F3 P1 Y2 [Cmmm, orthorhombic], neutral vacancy on the phosphorus sublattice, 24-atom cell / LDA (remark: doubtful: the moment doesn't fit the electron count, so bands are partly filled on this k-mesh) / total magnetic moment per cell: 0.555 Bohr magnetons / highest spin moment of any atom: 0.037 Bohr magnetons
3C-carborundum [F-43m, cubic], (110) facet, 15.4 Å film, hydrogen-capped / HSE06@PBE / VBM depth below vacuum: 5.7 eV
Cr1 Ge6 La2 Nb1 [P-3m1, trigonal] / LDA / calculated E_gap: 0.0 eV
Ga1 Lu1 O3 [R3c, rhombohedral], (11-20) facet, 8.1 Å film / r²SCAN / calculated E_g^dir: 3.097 eV
PtS2 (platinum disulphide) [P-3m1, trigonal], nanosheet, 3 layers / r²SCAN / electron affinity: 5.0 eV
WC-type NbN [P-6m2] / GGA-PBE / heat of formation: -1.2 eV per atom; vs experimental value: NbN (phase not stated): formation enthalpy -59 kcal/mol, or -1.28 eV/atom (298 K)
Ni1 Pt1 Si1 [I-4m2, tetragonal], neutral vacancy on the platinum sublattice, 24-atom cell, from the pure elements / GGA-PBE / ΔE_f: 2.5 eV
Bi1 Ca8 O2 Sb3 [Amm2, orthorhombic] / SevenNet-0 (machine-learned potential) / heat of formation: -1.6 eV per atom